DFT results

Q: What does PET-OMat-S (machine-learned potential) give for tetrataenite (FeNi) (+1% (001) biaxial strain)?
A: The lowest zone-centre optic mode frequency (negative when imaginary) is 204.6 cm^-1.

Task: estimate the MACE-MPA-0 (machine-learned potential) result for CdZn₆O₇ in Imm2.
Answer: lowest zone-centre optic mode frequency (negative when imaginary) 47.08 cm^-1

Q: What does PBE+D4 give for InAlAsSb in Pmm2?
A: The lowest zone-centre optic mode frequency (negative when imaginary) is 52.12 cm^-1.

Task: estimate the PBEsol result for hexagonal close-packed Ru (-1.5% (10-10) biaxial strain).
Answer: lowest zone-centre optic mode frequency (negative when imaginary) 211.9 cm^-1

Q: What does PBEsol give for NiAs-type MoN in P6₃/mmc (+1% strain applied along the [0001] axis)?
A: The lowest zone-centre optic mode frequency (negative when imaginary) is 117.2 cm^-1.

Task: estimate the CHGNet 0.3.0+D3(BJ) (machine-learned potential) result for Zn₂SSe in P3m1.
Answer: lowest zone-centre optic mode frequency (negative when imaginary) 20.05 cm^-1

Q: What does PBEsol give for Zn4S2SeTe in Pmm2 (-2% biaxial strain in the (010) plane)?
A: The lowest zone-centre optic mode frequency (negative when imaginary) is 38.10 cm^-1.

Task: estimate the PET-OMat-S (machine-learned potential) result for SrCd₂S₃ in Cmmm.
Answer: lowest zone-centre optic mode frequency (negative when imaginary) -79.86 cm^-1

Q: What does PBE give for Ca₂PbP₂ in P-4m2?
A: The lowest zone-centre optic mode frequency (negative when imaginary) is 78.87 cm^-1.

Task: estimate the LDA result for LiBeAs in P4/nmm (+2% [100] uniaxial strain, lateral dimensions fixed).
Answer: lowest zone-centre optic mode frequency (negative when imaginary) 113.6 cm^-1

Task: estimate the PBE result for Be₁₂Zr in I4/mmm (remark: doubtful).
Answer: lowest zone-centre optic mode frequency (negative when imaginary) 253.2 cm^-1

Q: What does rVV10 give for ReSeTe in P-3m1?
A: The lowest zone-centre optic mode frequency (negative when imaginary) is 20.68 cm^-1.

Task: estimate the MACE-MPA-0 (machine-learned potential) result for a two-dimensional structure of ZrS₂ (uniaxially strained in-plane by +2.4%, normal to a shortest lattice vector).
Answer: lowest zone-centre optic mode frequency (negative when imaginary) 152.4 cm^-1

Task: estimate the PBE result for Sc₂GaN₃ in Immm.
Answer: lowest zone-centre optic mode frequency (negative when imaginary) 74.52 cm^-1, relative permittivity ε_r (electronic contribution, averaged over directions) 9.854 and mean long-wavelength refractive index 3.139

Q: What does LAK give for Cd₂SeTe in P3m1 (+2.25% (0001) biaxial strain)?
A: The lowest zone-centre optic mode frequency (negative when imaginary) is 24.07 cm^-1.

Q: What does PET-OMat-S+D3(BJ) (machine-learned potential) give for GaB5N3P3 in Amm2?
A: The lowest zone-centre optic mode frequency (negative when imaginary) is -174.2 cm^-1.

Q: What does r2SCAN give for LiAuF₆ in R-3 (-1.6% (0001) biaxial strain)?
A: The lowest zone-centre optic mode frequency (negative when imaginary) is 129.8 cm^-1.

Task: estimate the MACE-MPA-0 (machine-learned potential) result for α-MoB2 in P6/mmm (+1.5% shear strain between [0001] and [11-20]).
Answer: lowest zone-centre optic mode frequency (negative when imaginary) 316.5 cm^-1

Q: What does GFN1-xTB (tight binding) give for In₃P₂As in P3m1 (-1.5% (0001) biaxial strain)?
A: The lowest zone-centre optic mode frequency (negative when imaginary) is 27.21 cm^-1.

Q: What does optB88-vdW give for CuCd in Pm-3m ((001) plane strained biaxially by +1.5%, remaining dimensions unchanged)?
A: The lowest zone-centre optic mode frequency (negative when imaginary) is 135.4 cm^-1.

Task: estimate the GFN1-xTB (tight binding) result for 3C-SiC in F-43m (-1.2% strain applied along the [001] axis).
Answer: lowest zone-centre optic mode frequency (negative when imaginary) 690.5 cm^-1

Task: estimate the r2SCAN result for In₂NAs in R3m ((0001) plane strained biaxially by -3%, remaining dimensions unchanged).
Answer: lowest zone-centre optic mode frequency (negative when imaginary) 47.97 cm^-1

Task: estimate the LAK result for rock-salt InN in Fm-3m (+1.5% biaxial strain in the (001) plane).
Answer: lowest zone-centre optic mode frequency (negative when imaginary) 241.9 cm^-1

Task: estimate the GFN1-xTB (tight binding) result for lithium-intercalated graphite (LiC₆).
Answer: lowest zone-centre optic mode frequency (negative when imaginary) 192.2 cm^-1